Simulation summary

- SiO2 on Si0.5Ge0.5(001) strained to Si, Si dangling bond (backed by two Si and one Ge, a centre of the Pb family) near the interface, 0.9 Å into the Si0.5Ge0.5 from interface 1, total charge 0, reaction: Si• + HF → Si-F + H: RPBE (remark: one path at one site in one model; the released atom ends up bonded, not free; an end point may not be fully relaxed; the path dips below its end; not checked against measurements) energy change of the reaction (products minus reactants) -0.02 eV